Relaxed structures from a DFT study of interstitial Cu at the Cd core of the 30° Shockley partial in CdTe (F-43m)

They can include metastable forms and reference structures, such as a clean host or a free molecule. Learned potentials proposed many of the starting structures, and made any amorphous part.

The defect in the dipole's cell (Cd288CuTe288, charge +1), relaxed in r2SCAN:
577
Lattice="24.8616 -22.7179 1.0841 23.4425 22.7179 -1.3517 0 0 18.5481" pbc="T T T"
Cd 33.179 11.88 -0.665
Cd 17.088 11.747 -0.552
Te 19.813 7.055 -0.49
Te 27.888 7.094 -0.453
Cd 30.541 8.072 -0.527
Te 22.478 10.844 -0.487
Te 30.52 10.893 -0.55
Cd 25.153 11.804 -0.487
Te 17.121 14.615 -0.549
Te 25.171 14.642 -0.462
Cd 19.817 15.551 -0.472
Cd 27.85 15.614 -0.505
Cd 27.951 4.267 -0.354
Cd 22.486 7.999 -0.448
Te 19.87 18.404 -0.392
Te 27.892 18.446 -0.421
Cd 22.572 19.371 -0.373
Te 30.89 -0.481 -0.145
Cd 17.448 0.371 -0.054
Cd 25.513 0.474 -0.134
Cd 33.501 0.546 -0.109
Te 20.36 -4.251 0.128
Cd 23.014 -3.31 0.064
Te 33.916 -8.057 0.248
Te 36.638 -4.23 0.225
Cd 31.072 -3.287 0.161
Te 17.769 -8.033 0.344
Cd 36.603 -7.133 0.326
Cd 15.046 -3.246 0.345
Cd 12.419 -7.072 0.615
Cd 39.35 -3.367 0.624
Te 9.739 -8.028 0.732
Te 12.402 -4.279 0.692
Cd 7.133 -3.282 0.849
Te 39.592 -0.497 0.907
Te 47.582 -0.502 0.854
Cd 44.942 0.469 0.915
Te 7.23 -0.451 0.964
Cd 4.596 0.497 1.087
Te 4.87 3.33 1.326
Cd 7.594 4.244 1.338
Cd 39.958 4.39 1.324
Te 7.654 7.1 1.443
Te 39.931 7.187 1.406
Cd 37.242 0.777 1.572
Te 13.12 3.173 1.618
Te 37.253 3.526 1.641
Cd 10.373 7.963 1.556
Cd 34.538 8.146 1.631
Te 34.534 10.951 1.645
Cd 13.071 11.769 1.643
Te 15.764 7.03 1.735
Cd 15.777 4.161 1.784
Te 31.902 7.126 1.788
Cd 18.441 7.97 1.821
Te 18.443 10.83 1.774
Te 26.504 10.869 1.83
Cd 21.125 11.772 1.828
Cd 29.172 11.84 1.773
Te 21.153 14.622 1.847
Te 29.18 14.666 1.807
Te 21.267 3.3 1.935
Cd 31.933 4.312 1.872
Te 23.86 7.079 1.876
Cd 26.524 8.036 1.862
Cd 23.838 15.581 1.86
Te 23.889 18.423 1.94
Cd 26.578 19.4 1.906
Cd 13.595 0.301 1.986
Te 29.315 3.295 1.965
Cd 23.928 4.241 1.97
Te 26.883 -0.497 2.185
Te 34.879 -0.494 2.205
Cd 21.509 0.473 2.174
Cd 29.519 0.475 2.176
Te 18.876 -0.487 2.258
Cd 24.401 -18.447 2.441
Te 24.396 -4.258 2.379
Te 32.506 -4.276 2.422
Cd 27.06 -3.33 2.367
Te 21.712 -19.422 2.512
Te 24.47 -15.61 2.528
Cd 27.159 -14.666 2.502
Te 27.175 -11.82 2.525
Cd 29.861 -10.904 2.543
Te 21.785 -8.028 2.542
Te 29.85 -8.048 2.5
Cd 24.453 -7.093 2.486
Cd 35.189 -3.356 2.492
Cd 19.01 -3.309 2.455
Cd 19.18 -14.611 2.622
Te 35.247 -11.879 2.626
Cd 21.824 -10.854 2.569
Cd 32.532 -7.151 2.554
Te 16.375 -4.285 2.628
Te 19.148 -11.796 2.666
Te 37.948 -8.065 2.659
Cd 16.423 -7.092 2.672
Cd 13.775 -10.843 2.848
Te 13.757 -8.036 2.915
Cd 40.648 -7.166 2.851
Te 40.701 -4.295 2.931
Cd 43.419 -3.368 3.018
Cd 11.123 -3.28 3.037
Cd 8.411 -7.072 3.059
Te 8.438 -4.256 3.149
Te 43.592 -0.519 3.224
Cd 40.991 0.523 3.234
Te 11.188 -0.476 3.329
Cd 8.578 0.529 3.264
Te 3.262 -0.477 3.397
Cd 0.617 0.479 3.448
Te 41.184 3.323 3.624
Te 8.949 3.339 3.664
Cd 38.593 8.13 3.738
Cd 11.719 4.166 3.866
Te 11.703 7.037 3.897
Te 35.905 7.225 3.937
Cd 35.858 4.435 3.973
Cd 14.399 7.94 4.049
Te 14.409 10.821 3.975
Cd 33.18 11.884 3.972
Te 17.213 3.278 4.145
Cd 30.54 8.074 4.107
Te 30.52 10.895 4.086
Cd 17.093 11.755 4.088
Te 17.123 14.621 4.089
Cd 27.85 15.616 4.132
Te 33.289 3.33 4.195
Cd 19.879 4.22 4.243
Te 19.817 7.068 4.153
Te 27.889 7.092 4.18
Cd 22.492 8.006 4.191
Te 22.479 10.85 4.15
Cd 25.155 11.807 4.15
Te 25.171 14.644 4.175
Cd 19.818 15.552 4.167
Te 27.891 18.448 4.215
Te 25.308 3.294 4.297
Cd 27.952 4.264 4.273
Te 19.878 18.405 4.25
Cd 22.578 19.371 4.268
Te 14.904 -0.507 4.496
Te 22.879 -0.484 4.499
Te 30.884 -0.513 4.503
Cd 25.523 0.467 4.493
Cd 33.484 0.533 4.505
Cd 17.523 0.468 4.579
Cd 28.408 -18.449 4.734
Te 28.431 -4.269 4.702
Cd 31.102 -3.352 4.734
Cd 23.033 -3.312 4.696
Te 25.708 -19.405 4.754
Cd 20.432 -18.431 4.839
Te 28.489 -15.603 4.817
Cd 31.191 -14.687 4.849
Cd 25.831 -10.88 4.842
Te 25.806 -8.038 4.807
Cd 28.477 -7.115 4.807
Te 20.38 -4.26 4.769
Te 36.624 -4.215 4.832
Te 20.471 -15.605 4.932
Cd 23.154 -14.65 4.851
Te 23.153 -11.816 4.884
Te 31.214 -11.828 4.863
Cd 33.913 -10.934 4.942
Te 33.915 -8.053 4.878
Cd 20.435 -7.083 4.866
Cd 15.028 -3.283 4.946
Cd 17.806 -10.854 4.994
Te 17.774 -8.04 4.985
Cd 36.598 -7.107 4.957
Te 15.125 -11.782 5.154
Cd 39.335 -3.38 5.245
Cd 12.421 -7.081 5.251
Te 9.738 -8.023 5.37
Te 12.396 -4.278 5.351
Cd 7.135 -3.287 5.478
Te 39.592 -0.503 5.54
Te 47.582 -0.502 5.493
Te 7.246 -0.454 5.588
Cd 44.943 0.47 5.553
Cd 4.609 0.497 5.722
Cd 12.494 0.295 5.828
Te 4.88 3.33 5.963
Cd 7.61 4.238 5.995
Cd 39.959 4.389 5.958
Te 39.932 7.187 6.043
Te 7.66 7.095 6.087
Cd 37.243 0.775 6.2
Te 13.036 3.162 6.183
Cd 10.382 7.943 6.236
Te 37.255 3.524 6.275
Cd 34.539 8.147 6.263
Te 34.535 10.952 6.28
Cd 13.066 11.776 6.278
Cd 15.745 4.066 6.441
Te 15.741 6.965 6.375
Te 31.902 7.13 6.423
Te 18.434 10.811 6.411
Cd 29.172 11.837 6.41
Te 29.177 14.663 6.443
Cd 31.933 4.316 6.5
Te 23.865 7.079 6.512
Cd 18.409 7.944 6.461
Cd 26.528 8.035 6.497
Te 26.504 10.867 6.466
Cd 21.115 11.762 6.467
Te 21.148 14.615 6.486
Cd 23.834 15.578 6.498
Cd 26.578 19.397 6.546
Te 21.276 3.298 6.576
Te 29.313 3.302 6.6
Cd 23.935 4.242 6.603
Te 23.886 18.42 6.584
Te 26.879 -0.495 6.828
Te 34.878 -0.494 6.829
Cd 21.519 0.47 6.803
Cd 29.513 0.482 6.792
Te 18.886 -0.481 6.888
Te 24.393 -4.258 7.026
Cd 27.056 -3.327 7.012
Te 21.711 -19.421 7.149
Cd 24.399 -18.447 7.078
Cd 27.157 -14.665 7.136
Te 29.849 -8.047 7.127
Cd 24.453 -7.093 7.123
Te 32.507 -4.276 7.078
Cd 35.191 -3.357 7.101
Cd 18.996 -3.307 7.069
Te 24.469 -15.61 7.164
Te 27.173 -11.82 7.16
Cd 21.825 -10.855 7.207
Cd 29.859 -10.904 7.174
Te 21.786 -8.028 7.185
Cd 32.53 -7.15 7.181
Cd 19.18 -14.612 7.26
Te 35.248 -11.891 7.268
Te 19.149 -11.797 7.305
Te 37.944 -8.06 7.289
Cd 16.424 -7.077 7.3
Te 16.362 -4.274 7.258
Cd 13.775 -10.839 7.483
Cd 40.644 -7.163 7.487
Te 13.76 -8.033 7.553
Te 40.696 -4.292 7.562
Cd 8.406 -7.073 7.699
Cd 43.416 -3.368 7.651
Cd 11.084 -3.218 7.668
Te 8.423 -4.26 7.787
Te 43.591 -0.519 7.861
Cd 8.643 0.421 7.903
Cd 40.99 0.523 7.859
Te 3.266 -0.479 8.029
Cd 0.62 0.477 8.085
Te 11.234 -0.487 8.159
Te 8.93 3.276 8.312
Te 41.183 3.321 8.261
Cd 38.596 8.134 8.373
Cd 11.703 4.019 8.523
Te 11.711 6.939 8.546
Cd 35.863 4.443 8.603
Te 35.907 7.232 8.572
Te 14.403 10.808 8.603
Cd 33.18 11.88 8.608
Cd 14.38 7.927 8.671
Cd 30.542 8.072 8.746
Te 30.52 10.893 8.724
Cd 17.087 11.749 8.722
Te 17.117 14.618 8.725
Te 17.202 3.226 8.789
Te 33.29 3.348 8.829
Te 19.814 7.054 8.783
Te 27.888 7.094 8.818
Cd 22.487 7.998 8.823
Te 22.478 10.843 8.785
Cd 25.154 11.802 8.785
Te 25.171 14.641 8.811
Cd 19.814 15.551 8.803
Cd 27.85 15.614 8.769
Te 25.307 3.3 8.936
Cd 19.851 4.203 8.87
Cd 27.951 4.268 8.909
Te 19.859 18.404 8.894
Te 27.892 18.445 8.855
Cd 22.563 19.369 8.908
Te 14.865 -0.557 8.959
Te 22.87 -0.481 9.141
Te 30.885 -0.46 9.147
Cd 25.512 0.475 9.127
Cd 33.502 0.555 9.114
Cd 17.448 0.37 9.217
Cd 23.014 -3.31 9.331
Cd 31.049 -3.276 9.285
Te 25.707 -19.407 9.39
Cd 28.408 -18.453 9.366
Te 25.81 -8.037 9.444
Cd 28.487 -7.132 9.439
Te 20.36 -4.251 9.4
Te 28.428 -4.278 9.356
Te 36.631 -4.229 9.445
Cd 20.432 -18.432 9.477
Te 28.483 -15.606 9.452
Cd 23.155 -14.651 9.488
Cd 31.181 -14.686 9.482
Te 23.155 -11.817 9.521
Te 31.209 -11.827 9.496
Cd 25.833 -10.88 9.479
Te 33.914 -8.057 9.507
Cd 20.429 -7.074 9.503
Te 20.472 -15.607 9.569
Cd 33.907 -10.935 9.569
Cd 17.806 -10.846 9.629
Te 17.769 -8.032 9.618
Cd 36.599 -7.128 9.594
Cd 15.046 -3.247 9.617
Te 15.126 -11.777 9.79
Cd 12.419 -7.072 9.888
Cd 39.337 -3.373 9.872
Te 9.739 -8.027 10.006
Te 12.402 -4.279 9.964
Cd 7.133 -3.283 10.123
Te 47.581 -0.504 10.129
Te 7.23 -0.451 10.238
Te 39.594 -0.501 10.174
Cd 44.941 0.467 10.191
Cd 4.596 0.495 10.361
Te 4.868 3.328 10.601
Cd 7.593 4.24 10.611
Cd 39.96 4.393 10.593
Te 7.653 7.096 10.716
Te 39.932 7.19 10.679
Cd 37.255 0.788 10.83
Cd 10.373 7.951 10.826
Te 13.12 3.173 10.89
Te 37.253 3.534 10.912
Cd 34.539 8.147 10.901
Te 34.534 10.951 10.918
Cd 13.072 11.755 10.914
Te 15.763 7.029 11.007
Te 18.444 10.828 11.045
Cd 29.173 11.839 11.047
Cd 15.777 4.159 11.056
Cd 31.935 4.314 11.143
Te 23.86 7.08 11.149
Te 31.903 7.128 11.062
Cd 18.441 7.967 11.093
Cd 26.524 8.036 11.134
Te 26.505 10.869 11.103
Cd 21.126 11.77 11.102
Te 21.153 14.62 11.12
Te 29.181 14.665 11.081
Cd 23.839 15.579 11.133
Te 21.267 3.3 11.208
Te 29.31 3.314 11.241
Cd 23.926 4.243 11.24
Te 23.887 18.421 11.216
Cd 26.577 19.399 11.181
Cd 13.595 0.301 11.259
Cd 21.506 0.474 11.444
Cd 29.496 0.499 11.445
Te 18.874 -0.487 11.531
Te 26.87 -0.486 11.463
Te 34.872 -0.457 11.464
Cd 27.035 -3.313 11.649
Cd 35.207 -3.287 11.644
Cd 24.399 -18.449 11.715
Te 24.381 -4.259 11.657
Te 32.512 -4.316 11.748
Cd 19.008 -3.309 11.726
Te 21.71 -19.424 11.788
Te 24.468 -15.612 11.802
Cd 27.157 -14.669 11.775
Te 27.171 -11.823 11.799
Cd 21.824 -10.855 11.842
Cd 29.859 -10.915 11.813
Te 29.846 -8.056 11.77
Te 21.785 -8.028 11.817
Cd 32.542 -7.222 11.832
Cd 24.453 -7.094 11.759
Cd 19.181 -14.61 11.895
Te 35.247 -11.89 11.891
Te 19.148 -11.796 11.94
Te 37.945 -8.075 11.924
Cd 16.423 -7.092 11.945
Te 16.373 -4.285 11.901
Cd 13.775 -10.842 12.122
Cd 40.644 -7.18 12.129
Te 13.756 -8.036 12.189
Te 40.653 -4.3 12.21
Cd 8.412 -7.072 12.333
Cd 43.389 -3.375 12.296
Cd 11.124 -3.28 12.31
Te 8.439 -4.256 12.422
Te 43.586 -0.525 12.499
Cd 8.578 0.528 12.538
Cd 40.993 0.53 12.491
Te 11.189 -0.476 12.602
Te 3.26 -0.478 12.672
Cd 0.615 0.476 12.724
Te 8.948 3.338 12.938
Te 41.182 3.325 12.897
Cd 38.594 8.13 13.012
Cd 11.719 4.163 13.14
Cd 35.858 4.441 13.244
Te 11.702 7.034 13.171
Te 35.904 7.229 13.21
Te 14.409 10.816 13.248
Cd 33.181 11.883 13.246
Cd 14.399 7.935 13.323
Te 17.213 3.278 13.419
Te 19.817 7.067 13.426
Cd 30.542 8.074 13.383
Te 22.48 10.849 13.424
Te 30.521 10.895 13.361
Cd 17.095 11.748 13.362
Cd 25.156 11.805 13.424
Te 17.126 14.616 13.362
Te 25.172 14.643 13.449
Cd 19.823 15.55 13.441
Cd 27.851 15.615 13.406
Te 33.289 3.334 13.472
Cd 19.878 4.219 13.517
Te 27.888 7.099 13.456
Cd 22.492 8.005 13.465
Te 19.866 18.403 13.521
Te 27.893 18.447 13.488
Cd 22.569 19.37 13.54
Te 25.304 3.303 13.572
Cd 27.947 4.274 13.552
Te 14.904 -0.507 13.769
Te 22.871 -0.481 13.774
Te 30.875 -0.476 13.776
Cd 25.509 0.479 13.77
Cd 33.488 0.54 13.782
Cd 17.523 0.467 13.854
Te 25.705 -19.408 14.029
Cd 28.406 -18.454 14.008
Te 20.371 -4.261 14.044
Te 28.401 -4.285 13.979
Cu 33.854 -4.128 14.015
Cd 23.02 -3.309 13.972
Cd 31.01 -3.289 14.009
Cd 20.432 -18.43 14.113
Te 28.483 -15.609 14.092
Cd 23.153 -14.651 14.125
Cd 31.186 -14.7 14.124
Te 31.204 -11.841 14.137
Cd 25.83 -10.882 14.117
Te 25.805 -8.04 14.081
Cd 20.434 -7.084 14.14
Cd 28.483 -7.139 14.084
Te 36.538 -4.25 14.082
Te 20.47 -15.605 14.206
Te 23.151 -11.817 14.158
Cd 33.913 -10.994 14.219
Te 33.913 -8.105 14.159
Cd 36.595 -7.177 14.231
Cd 15.029 -3.283 14.22
Cd 17.806 -10.854 14.268
Te 17.773 -8.04 14.259
Te 15.125 -11.781 14.428
Cd 12.421 -7.081 14.525
Cd 39.374 -3.329 14.534
Te 9.738 -8.024 14.644
Te 12.396 -4.278 14.624
Cd 7.137 -3.288 14.752
Te 39.578 -0.477 14.811
Te 47.577 -0.503 14.767
Cd 44.938 0.469 14.827
Te 7.246 -0.454 14.863
Cd 4.609 0.496 14.996
Cd 12.494 0.295 15.102
Te 4.879 3.328 15.237
Cd 39.96 4.392 15.233
Cd 7.61 4.235 15.27
Te 39.931 7.189 15.317
Te 7.659 7.092 15.362
Cd 37.231 0.796 15.486
Te 13.036 3.162 15.459
Cd 10.383 7.931 15.515
Cd 34.538 8.147 15.539
Te 37.251 3.54 15.553
Te 34.534 10.952 15.555
Cd 13.069 11.763 15.555
Cd 15.745 4.065 15.715
Te 15.741 6.965 15.65
Te 31.902 7.127 15.698
Cd 18.409 7.942 15.735
Te 18.435 10.808 15.685
Te 26.504 10.868 15.741
Cd 21.116 11.76 15.741
Cd 29.173 11.837 15.685
Te 29.177 14.663 15.718
Cd 31.933 4.314 15.782
Te 23.863 7.081 15.788
Cd 26.527 8.037 15.775
Te 21.151 14.613 15.759
Cd 23.836 15.577 15.771
Cd 26.58 19.397 15.817
Te 21.274 3.299 15.851
Te 29.31 3.31 15.877
Cd 23.932 4.245 15.883
Te 23.889 18.419 15.851
Te 26.869 -0.487 16.1
Te 34.872 -0.482 16.118
Cd 21.516 0.471 16.082
Cd 29.498 0.494 16.081
Te 18.884 -0.48 16.164
Te 24.382 -4.258 16.299
Te 32.538 -4.296 16.308
Cd 18.993 -3.306 16.347
Cd 27.037 -3.315 16.291
Te 21.708 -19.422 16.424
Cd 24.398 -18.448 16.352
Te 24.467 -15.611 16.438
Cd 27.156 -14.666 16.411
Te 27.172 -11.82 16.435
Te 29.849 -8.05 16.409
Cd 24.452 -7.093 16.399
Cd 19.181 -14.611 16.534
Cd 21.824 -10.854 16.482
Cd 29.86 -10.91 16.453
Te 21.785 -8.028 16.459
Cd 32.541 -7.2 16.463
Te 16.36 -4.274 16.533
Cd 35.257 -3.305 16.482
Te 35.251 -11.904 16.554
Te 19.149 -11.796 16.58
Te 37.947 -8.069 16.569
Cd 16.423 -7.077 16.575
Cd 13.775 -10.839 16.758
Te 13.759 -8.033 16.827
Cd 40.65 -7.176 16.76
Te 40.679 -4.3 16.843
Cd 43.408 -3.371 16.925
Cd 11.085 -3.219 16.942
Cd 8.407 -7.074 16.974
Te 8.424 -4.26 17.062
Te 43.585 -0.522 17.134
Cd 40.988 0.526 17.149
Cd 8.644 0.42 17.177
Te 3.266 -0.479 17.303
Te 11.235 -0.488 17.433
Cd 0.62 0.477 17.357
Te 41.183 3.325 17.535
Te 8.931 3.275 17.587
Cd 38.595 8.133 17.65
Cd 11.704 4.018 17.8
Te 11.712 6.938 17.828
Te 35.905 7.232 17.849
Cd 35.857 4.444 17.89
Cd 14.381 7.927 17.947
Te 14.404 10.808 17.883
Te 17.202 3.226 18.064
Te 33.289 3.337 18.108
Cd 19.851 4.203 18.147
Te 14.865 -0.557 18.235
Te 25.307 3.299 18.212
Te 22.871 -0.481 18.417
Cd 28.408 -18.452 18.639
Te 28.44 -4.277 18.597
Te 25.707 -19.407 18.664
Te 28.483 -15.606 18.727
Te 25.81 -8.037 18.718
Cd 28.486 -7.129 18.727
Cd 20.432 -18.431 18.751
Te 20.472 -15.605 18.844
Cd 23.155 -14.65 18.764
Cd 31.181 -14.685 18.757
Te 23.155 -11.816 18.795
Te 31.209 -11.827 18.775
Cd 25.834 -10.879 18.756
Cd 20.429 -7.074 18.777
Cd 33.907 -10.934 18.851
Cd 17.805 -10.847 18.904
Te 15.125 -11.778 19.064
